DFT results

DFT-r2SCAN run on Heusler GeLiPd2 (Fm-3m) finished: E_form = -0.59 eV/atom